We ran r2SCAN+rVV10 on H2 adsorbed on a full inhibitor layer of trimethoxy(propyl)silane (bound by Si(nPr)(OMe)3 + H* → SiC5H13O2* + CH4O; 2.0 per nm²) on amorphous TiO2 with 4.1 OH per nm² (1.46 nm² cell) (remark: one patch of a glass that a learned potential made) and found that its d(H_ads–Ti_surf), shortest is 2.49 angstrom and its net QTAIM (Bader) charge of the adsorbed species is 0.01 e.